Computed values

[LDA (VWN)] Ti in Fddd: density of states within about 0.2 eV of the Fermi level = 2.111 states/eV per atom, mean Fermi velocity = 2.338 10⁵ m/s
[HSE] LaMnSi3 in I4mm: density of states within about 0.2 eV of the Fermi level = 0.331 states/eV per atom, shear modulus (Hill average) = 59.01 GPa, Young's modulus (Hill average) = 149.2 GPa, elastic constant C11 = 202.5 GPa, elastic constant C12 = 59.15 GPa, elastic constant C13 = 67.95 GPa
[PBEsol+D3(BJ)] Ga5AlP4Bi2 in Pmm2 (remark: doubtful: it includes the strain energy of another functional's geometry): formation energy = -0.14 eV/atom
[GGA-PBEsol] Hf3ZrC2N2 in P4mm, with the lattice vectors of Hf3TiC2N2: density of states within about 0.2 eV of the Fermi level = 0.193 states/eV per atom